Simulation summary

## CaSnO3 (space group R-3), (11-20) surface, 11.0 Å film
r2SCAN+rVV10 results
surface energy γ: 1.47 J/m2

## tavorite LiCoSO4F, Bi_Co (site 1 of 2), substitution level 1/4
DFT (PBEsol) results
calculated energy of the lowest unoccupied state relative to the highest occupied state: 0.000 eV

## 6H-SiC (space group P63mc, no. 186), Li_Si (site 1 of 3), substitution level 1/24
r2SCAN meta-GGA results
a-axis length: 3.085 Å
c-axis length: 15.18 Å
mean distance between the dopant and its 4 nearest neighbours: 2.091 Å
relative change in volume per atom: 0.915 %

## Hf2Zr2N3 (space group P-1), neutral Zr vacancy, 28-atom cell
HSE06 hybrid DFT results
density of states N(E) averaged over approximately EF ± 0.4 eV: 0.276 states/eV per atom

## AuSn3Sb (space group P21/c, no. 14), (001) surface, film 17.8 angstroms in thickness
r2SCAN meta-GGA results
remark: doubtful
density of states N(E) averaged over approximately EF ± 0.2 eV: 0.423 states/eV per atom

## TaIr (space group Pmma), Pb substituting for Ir (site 2 of 2), 1 in 12
OFR2 results
remark: doubtful: it includes the strain energy of another functional's geometry
substitutional energy: 2.95 eV

## BaSrSe2O6 (space group R-3, no. 148), H_i⁰, cell size N_atoms = 30
DFT (PBEsol) results
calculated energy of the lowest unoccupied state relative to the highest occupied state: 0.669 eV

## Zn5Se4Te (space group Imm2, no. 44), Zn_i⁰, 30-atom supercell, elemental reference states
r2SCAN+SOC results
remark: doubtful: it includes the strain energy of another functional's geometry
ΔEf: 2.83 eV